Computed values

Compound  Space group  Case  Method  Remark  Result
clean Al(111) surface  -  band of the rock of CH3 bonded to Si (the highest in wavenumber of 3 such; 3 modes per cell) at the reacting site before the step SiMe3* → SiMe2* + Me* (earlier: SiMe3(NMe2) dissociates at its bond to NMe2), slab model with a cell area of 1.1 nm²  rev-vdW-DF2  such values missed their lab check in r2SCAN+rVV10  harmonic wavenumber (intensity-weighted mean) 816 cm-1
hexagonal lanthana  P-3m1  V_O-Zr_La, charge +2, spin 1/2, on the O site with 4 La at a mean 2.39 Å, about C3v symmetry, nucleus: La with 7 O at 2.37 to 2.72 Å, 3.92 Å from the atom with the most spin, mean of 3 alike  r2SCAN on HSE06 geometries  hardly checked against measurements for such a metal; the orbital term is left out, and may be large; the isotropic part lacks core polarization  isotropic ¹³⁹La hyperfine coupling a 18.6 MHz; axial ¹³⁹La hyperfine coupling b (A∥ = a + 2b) 0.27 MHz
reaction Al(CH3CH(CH2)CH3)3* → Al(CH3CH(CH2)CH3)2* + CH3CH(CH2)CH3* on Al-terminated RuAl(100) precovered with 2.5 (Cp) per nm²  -  periodic surface cell of 1.61 square nanometres  harmonic transition-state theory on rev-vdW-DF2  this method missed its lab check on clean surfaces' barriers; may be too fast, as any rise to the separated fragments isn't counted  log10 of the forward rate constant in s⁻¹ (200 °C) 3.4; log10 of the forward rate constant in s⁻¹ (300 °C) 4.8; log10 of the forward rate constant in s⁻¹ (400 °C) 5.8; log10 of the reaction probability per collision from the gas (300 °C, if the layer doesn't block it) -6.9
α-aluminum oxide  -  Ca_Al center, charge +1, spin 1, about C1 symmetry, nucleus: O with 4 Al at 1.87 to 2.16 Å and 1 O at 2.14 Å, with the most spin, mean of 2 alike  r2SCAN on HSE06 geometries  -  quadrupole coupling eQVzz/h of ¹⁷O -6.95 MHz; net spin on the atom (in its Voronoi cell) 0.419 electrons
hydrogen-covered GaN(000-1)  -  reaction GaCl3(g) + H* → GaCl2* + HCl(g) (exchange with a surface group; the molecule's Cl atom bonds to the surface group's H atom, and the rest of the molecule stays on the surface) at a surface N atom, 0.75 ML H coverage, 1.05 nm² surface cell  rev-vdW-DF2//r2SCAN+rVV10  not checked against measurements  reaction energy (from the separated reactants to the separated products) -0.18 eV
amorphous InGaZnO4 surface carrying 6.9 × 10¹⁴ OH/cm²  -  band of the antisymmetric C-H stretch of CH3 bonded to C (4 modes per cell) at the reacting site before the step O-H* + O-SiH2(NEt2)* → (O)2SiH2* + HNEt2 (earlier: SiH2(NEt2)2 binds at O-H and loses NEt2 as HNEt2), slab model with a cell area of 1.2 nm²  GGA-PBEsol  not checked against measurements; one small patch, and a learned potential made the glass  infrared intensity (per cell, field normal to the surface) 28 km/mol
a single Co adatom on Mo(211)  -  -  r2SCAN+rVV10  functionals disagree on its spin; the slab's magnetism may be an artefact  distance to the nearest Mo atom (at the easiest hop's saddle) 2.44 Å; height above the clean surface's outermost atom (at the easiest hop's saddle) 1.21 Å; Bader charge (at the easiest hop's saddle) -0.18 e; magnitude of its Hirshfeld spin moment (at the easiest hop's saddle) 1.95 μB
α-cristobalite SiO2(101) with 4.9 single silanols per nm²  -  reaction O-SiH2(NEt2)* + H2O + H2O → O-SiH2(OH)* + HNEt2 + H2O (co-reactant's ligand exchange; following O-H* + SiH2(NEt2)2 → O-SiH2(NEt2)* + HNEt2; the grafted Si is bonded to one O of the surface), 1.63 nm² cell  HSE06-D3(BJ)//r2SCAN+rVV10  r2SCAN+rVV10 missed its lab check on barriers; a higher saddle may lie on the way  reverse barrier (largest rise from a minimum to a saddle) 1.14 eV
4H-SiC  P63mc  Cl on C's site next to Mg on Si's site, 4H polytype, charge 0, spin 1/2, on the hexagonal site of C and the quasi-cubic site of Si, about C1 symmetry, nucleus: Si with 4 C at 1.88 to 1.89 Å and 1 Si at 2.61 Å, 2.61 Å from the atom with the most spin  HSE  the isotropic part lacks core polarization  principal ²⁹Si hyperfine value (smallest in size) -28.4 MHz; principal ²⁹Si hyperfine value (middle in size) -28.6 MHz; principal ²⁹Si hyperfine value (largest in size) -32.7 MHz
m-zirconium dioxide  -  V_O-Cl_O, charge +2, spin 1/2, on the O site with 3 Zr at a mean 2.09 Å and the O site with 3 Zr at a mean 2.09 Å, about C1 symmetry, nucleus: Zr with 5 O at 2.02 to 2.14 Å and 1 Cl at 2.43 Å, 3.61 Å from the atom with the most spin  PBEsol on HSE06 geometries  hardly checked against measurements for such a metal; the orbital term is left out, and may be large; the isotropic part lacks core polarization  axial ⁹¹Zr hyperfine coupling b (A∥ = a + 2b) -7.07 MHz
oxygen vacancy with incorporated sulfur near the interface between amorphous La2O3 and the amorphous SiO2 beneath it  -  distance from interface 1 into the amorphous La2O3: 1.8 Å  HSE  one site in one model; its depth differs with its charge; this method missed its lab check  isotropic La-139 hyperfine coupling of the atom with the most spin (charge state -1) 387.2 MHz
ZrSiO4  I41/amd  vacancy of Zr, charge -1, spin 1/2, about C1 symmetry, nucleus: Si with 4 O at 1.61 to 1.70 Å, 1.7 Å from the atom with the most spin  PBEsol on HSE06 geometries  this charge is never the stable one; the state is in doubt; the isotropic part lacks core polarization  isotropic ²⁹Si hyperfine coupling a 27.8 MHz; axial ²⁹Si hyperfine coupling b (A∥ = a + 2b) -0.68 MHz